Within RPBE//r2SCAN+rVV10, the etch step *OH + *OH → *O + H2O(g) (H2O forming from OH and a neighbouring OH; once the site has reacted with 2 HCl) on bare amorphous Al2O3 (at a site with one O that starts bonded to H at 0.97, Al at 1.85, Al at 1.88 and Al at 2.40 Å, whose 0.97 Å bond breaks, 1.11 nm² cell) (remark: not checked against measurements; one patch of a glass that a learned potential made; the initial surface may have a lower form) is found to have a ΔE‡ of 1.25 eV and a reverse barrier from the adsorbed products of 0.07 eV.

The ligand transfer F* + TiCl4 → Cl* + TiFCl3, which hands Cl to a top La atom (originally bonded to 9 F; already with 2 Cl in place of as many F) on LaF3(0001) (1.33 nm² cell) was studied in RPBE//r2SCAN+rVV10 (remark: r2SCAN+rVV10 missed its lab check on barriers; a higher saddle may lie on the way; other bonds change too), where its forward activation barrier starting from the adsorbed reactant equals -0.15 eV, its E<sub>TS</sub> relative to the separated reactants equals 0.14 eV, its reverse barrier from the adsorbed products equals 0.13 eV and its overall barrier including desorption (largest rise from any state to a later one) equals 0.29 eV.

The reaction GeCl3* + H* → GeCl2* + HCl(g) (elimination from an adsorbed fragment; the group's Cl leaves with the other site's H) at the two atoms of one dimer (Si-GeCl3 and Si-H) on otherwise H-covered Si(001)-2×1 (2.36 nm² cell) was studied in HSE06-D3(BJ)//r2SCAN+rVV10 with a ωB97M-V cluster correction (remark: not checked against measurements; the saddle may be that of another motion), where its activation energy E<sub>a</sub> equals 2.94 eV.

The reaction N-H* + Al(NMe2)3 → N-Al(NMe2)2* + HNMe2 (first ligand exchange) on NH<sub>2</sub>/NH-terminated β-Si<sub>3</sub>N<sub>4</sub>(0001) (6.0 and 6.0 nm⁻², respectively) (simulation box cross-sectional area: 1.50 nm2) was studied in RPBE//r2SCAN+rVV10 (remark: r2SCAN+rVV10 missed its lab check on barriers), where its E(TS) − E(adsorbed reactants) equals 0.60 eV, its energy of the transition state with respect to the infinitely separated reactants equals 0.86 eV and its reverse barrier from the adsorbed products equals 1.05 eV.

The reaction O-Fe(iPr-amd)* + H2O + H2O → O-Fe(OH)* + HiPr-amd + H2O (co-reactant's ligand exchange; following O-H* + Fe(iPr-amd)2 → O-Fe(iPr-amd)* + HiPr-amd; the grafted Fe is bonded to one O and one OH of the surface; iPr-amd = N,N'-diisopropylacetamidinato) on alpha-cristobalite SiO<sub>2</sub> (101) surface, single silanol coverage 4.9 /nm² (slab model with a 1.63 nm² lateral cell) was studied in rev-vdW-DF2//r2SCAN+rVV10 (remark: r2SCAN+rVV10 missed its lab check on barriers), where its surface reaction barrier from the adsorbed reactant, E<sub>act</sub> equals 0.22 eV, its TS energy vs. separated reactants equals -1.02 eV, its reverse barrier from the adsorbed products equals 0.32 eV and its overall energy barrier including desorption (largest rise from any state to a later one) equals 1.91 eV.

The etch step (*Ge)GeF3 + HCl(g) → *GeH + GeClF3(g) (HCl breaking the last Ge-Ge back bond; once the site has reacted with 2 F2) on Ge(111) terminated with one F per outermost Ge atom (periodic surface cell, 1.25 nm² in area) was studied in HSE06-D3(BJ)//r2SCAN+rVV10 (remark: r2SCAN+rVV10 missed its lab check on barriers; an adsorbed atom starts beneath the surface; other bonds change too), where its forward activation barrier starting from the adsorbed reactant equals 2.27 eV, its E<sub>TS</sub> relative to the separated reactants equals 2.06 eV, its reverse barrier from the adsorbed products equals 1.70 eV and its overall barrier including desorption (largest rise from any state to a later one) equals 2.27 eV.

Within rev-vdW-DF2//r2SCAN+rVV10, the etch step (*Ge)2(*GeH)Si(OH) + HF(g) + H2O(g) → (*Ge)(*GeH)SiF(OH) + *GeH + H2O(g) (HF breaking the Si-Ge back bond, with H2O as the proton's relay) on (OH + H)/Si<sub>0.5</sub>Ge<sub>0.5</sub>(100) (one Si–OH and one Ge–H per dimer, alternate sides of the row) (Si center, neighbors before reaction O (1.66 Å), Ge (2.39 Å), Ge (2.39 Å) and Ge (2.46 Å), scission of the 2.39 Å bond, 1.22 nm² cell) (remark: r2SCAN+rVV10 missed its lab check on barriers; a lower path may exist; one random arrangement of the alloy) is found to have an E(TS) − E(adsorbed reactants) of 1.50 eV, an E<sub>TS</sub> (relative to separated reactants) of 0.29 eV and a reverse barrier from the adsorbed products of 1.40 eV.

Within RPBE//r2SCAN+rVV10, the ligand transfer F* + CCl4 → Cl* + CFCl3, which hands Cl to a top Hf atom (originally bonded to 6 F) on amorphous HfF4 (1.39 nm² cell) (remark: r2SCAN+rVV10 missed its lab check on barriers; one site of one small amorphous model; the saddle may be that of another motion) is found to have a forward activation barrier starting from the adsorbed reactant of 0.74 eV, an E<sub>TS</sub> relative to the separated reactants of 1.15 eV, a reverse barrier from the adsorbed products of 0.25 eV and an overall barrier including desorption (largest rise from any state to a later one) of 1.15 eV.

Within HSE06-D3(BJ)//r2SCAN+rVV10 with a CCSD(T) cluster correction, the etch step (*C)2(*CH)CH + HCl(g) → (*C)(*CH)CHCl + *CH (HCl breaking the C-C back bond) on (2×1)-reconstructed diamond(100) surface, each dimer carbon bonded to a single H (simulation box with 1.01 nm² in-plane area) (remark: r2SCAN+rVV10 missed its lab check on barriers) is found to have an E(TS) − E(adsorbed reactants) of 4.28 eV, an E<sub>TS</sub> (relative to separated reactants) of 4.14 eV, a back-reaction barrier of 0.71 eV and an overall barrier height (largest energy of any state relative to any preceding state) of 4.28 eV.

The etch step *Ga + *OH + HBr(g) → *Ga-Br + H2O(g) (HBr turning OH into H2O) on (0001) surface of GaN with three quarters of the topmost gallium atoms capped by OH and the remainder by H<sub>2</sub>O (periodic surface cell, 1.05 nm² in area) was studied in r2SCAN+rVV10 (remark: not checked against measurements; a higher saddle may lie on the way; other bonds change too; the polar slab has an unscreened field; the saddle covers only a later part of the step; the saddle may be that of another motion; the surface is metastable, as it has a lower form), where its transition-state energy relative to the initial state of the path equals 0.26 eV and its E<sub>TS</sub> relative to the separated reactants equals -0.63 eV.

Within rev-vdW-DF2//r2SCAN+rVV10, the reaction TiCl4 → TiCl3* + Cl* (dissociative adsorption) on bare anatase TiO<sub>2</sub>(101) (simulation box cross-sectional area: 1.16 nm2) (remark: r2SCAN+rVV10 missed its lab check on barriers) is found to have an E(TS) − E(adsorbed reactants) of 0.23 eV, an energy of the transition state with respect to the infinitely separated reactants of -1.14 eV, an energy barrier in the reverse direction of 0.25 eV and an overall barrier height, max(E<sub>j</sub> − E<sub>i</sub>) over all states i and later states j of 0.23 eV.

Within rev-vdW-DF2//r2SCAN+rVV10, the reaction H* + H* → H2(g) (recombinative desorption) at two bonded surface atoms (Ga-H and As-H) on otherwise clean (110) surface of GaAs subjected to −1.5% strain in the surface plane (slab model with a 1.31 nm² lateral cell) (remark: r2SCAN+rVV10 missed its lab check on barriers; a higher saddle may lie on the way) is found to have a barrier height of 1.25 eV and a reverse barrier from the adsorbed products of 1.32 eV.